Computed values

crystal	symmetry	system	method	remark	calculated band gap [eV]	lab value
monoclinic ordered InAs0.2Sb0.8	Cm, no. 8	-	HISS+SOC	-	0.4	-
orthorhombic LaLu3O6	Pmn2_1, no. 31	-1% isotropic strain within the (100) plane	HSE	-	3.9	-
orthorhombic SrPtH4	Immm, no. 71	-	DD-RSH-CAM	-	3.1	-
Al2In2PAsSb2	Fmm2	-2% uniaxial strain along [100]	HSE	-	0.7	-
IrAsTe	Pmn21	-	HSE	-	0.6	-
cubic MgZrRu4	F-43m, no. 216	+3% biaxial (001) strain at constant perpendicular cell length	HSE	-	0.0	-
monoclinic PdCu2	C2/m, no. 12	-	GGA-PBEsol	-	0.0	-
hexagonal Ca3BBiO3	P6_3/mmc, no. 194	lattice parameters set to Ca3BSbO3 values	DFT-LDA	-	2.1	-
CoPt2Cu	P4/mmm	-	HSE12s	-	0.0	-
orthorhombic Ca2PF	Pmmn, no. 59	+1% isotropic strain within the (001) plane	GW (G0W0 from HSE06)	-	2.7	-
orthorhombic Ta4Pt	Fmmm, no. 69	-	HISS	-	0.0	-
tetragonal Nb2S	P4/nmm, no. 129	-	HSE06+D3(BJ)	-	0.0	-
monoclinic Ga4SiO8	C2/m, no. 12	-	HSE	-	4.6	-
tetragonal V2Se	P4/nmm, no. 129	lattice parameters set to V2Te values	HSE03+SOC	-	0.0	-
triclinic LiZnBO3	P-1, no. 2	-	HSE	-	5.7	-
Rb4Pd2Se3S	Cm	-	HSE	-	2.0	-
CuMoO4-III	-	-4.5% biaxial (010) strain at constant perpendicular cell length	HSE12	not the ground state	3.3	-
monoclinic MgCd2STe2	Cm, no. 8	-	HSE	-	1.9	-
rhombohedral Al5P3AsSb	R3m, no. 160	-	HSE	-	0.7	-
wurtz-kesterite Cu2ZnSiS4	-	-	HSE	-	3.1	Cu2ZnSiS4 (orthorhombic, wurtzite-derived, Pmn21): band gap = 2.94 eV
cubic BSbO4	F-43m, no. 216	-	GGA-PBEsol	doubtful: two programs disagree under PBEsol	2.0	-
rhombohedral Hg6S3Se2Te	R3m, no. 160	-	HSE	-	0.0	-
orthorhombic W3Al5	Pmmm, no. 47	lattice parameters set to Nb3Al5 values	rev-vdW-DF2	-	0.0	-
tetragonal Ta8AlGaGe2	P422, no. 89	+1.2% isotropic strain within the (001) plane	HISS+SOC	-	0.0	-